Calculated properties

SnSiSe4 in C2
functional: GGA-PBEsol
effective mass of electrons: 0.36 m0

glaserite-type K3NaSe2O8 in P-3m1
functional: GGA-PBEsol
effective mass of electrons: 0.55 m0

lanthanum yttrium oxide (La3YO6) in P3m1, No. 156, -1% uniaxial strain along [1-100]
functional: GGA-PBE
remark: doubtful
effective mass of electrons: 1.59 m0

lutetium yttrium oxide (LuYO3) in P3m1, No. 156
functional: GGA-PBE
effective mass of electrons: 0.46 m0

wurtzite-derived magnesium germanium nitride, +3% biaxial strain in the (001) plane, other dimensions held
functional: vdW-DF-cx
effective mass of electrons: 0.22 m0

hexagonal chromium disilicide, +1.2% uniaxial strain along [0001]
functional: r²SCAN
effective mass of electrons: 0.89 m0
observed: unstrained CrSi2 (C40, P6222): electron mass 20.2 m_e (density-of-states)

Sc4In3YN8 in Pm, -0.8% biaxial strain in the (001) plane
functional: GGA-PBEsol
remark: doubtful
effective mass of electrons: 0.41 m0

SbTaO4 in Cmmm, No. 65
functional: GGA-PBEsol
effective mass of electrons: 0.39 m0

calcium lead zirconium oxide (CaPbZr2O6) in Amm2, No. 38
functional: GGA-PBEsol
remark: doubtful
effective mass of electrons: 0.77 m0

hafnium zirconium oxide (Hf3ZrO8) in P4/mmm, No. 123
functional: GLLB-SC
effective mass of electrons: 1.05 m0

In3Se2S in Cm, No. 8, +2% biaxial strain in the (100) plane, other dimensions held
functional: PBE+D3(BJ)
effective mass of electrons: 0.08 m0

Al8PAs6Sb in Pmm2, No. 25
functional: GGA-PBEsol
effective mass of electrons: 0.23 m0

HfZr2SiO8 in Pmm2, on the lattice of HfZr2TiO8
functional: GGA-PBE
effective mass of electrons: 0.38 m0

Hg3AsSe4I in P63mc, No. 186, at 4.5 GPa
functional: RPBE
remark: doubtful: the k-points may have missed a band edge, or a crossing of bands
effective mass of electrons: 0.16 m0

yttrium scandium oxide (Y3ScO6) in R3, No. 146, +1% biaxial strain in the (10-10) plane, other dimensions held
functional: GGA-PBEsol
effective mass of electrons: 0.64 m0

potassium tantalum niobium oxide (K2TaNbO6) in Pmm2, No. 25, +3.6% shear strain between [001] and [100]
functional: GGA-PBE
remark: doubtful: the cells may differ in a second way, such as a distortion that only some of them made, so their differences needn't come from the stated change
effective mass of electrons: 0.48 m0

W2Mo2Se3Te5 in P3m1, +2% uniaxial strain along [0001]
functional: optB88-vdW
effective mass of electrons: 0.47 m0

cubic calcium zirconate in Pm-3m, No. 221
functional: PW91
effective mass of electrons: 0.52 m0

BaHfS3 (barium hafnium sulfide) in I4/mcm, No. 140
functional: r²SCAN
effective mass of electrons: 0.35 m0

cubic double perovskite GaSr2SbO6
functional: rSCAN
effective mass of electrons: 0.22 m0

CdHg5Te6 in P1
functional: r²SCAN
effective mass of electrons: 0.34 m0

lithium yttrium oxide (LiYO2) in I41/amd, No. 141, on the lattice of LiInO2
functional: LDA
effective mass of electrons: 0.77 m0

cesium rubidium oxide (CsRbO) in F-43m, No. 216, -1.5% biaxial strain in the (001) plane
functional: GGA-PBEsol
effective mass of electrons: 0.33 m0

SnGeSe2 in Pmc21, No. 26, +2% uniaxial strain along [100], other dimensions held
functional: GLLB-SC
effective mass of electrons: 0.36 m0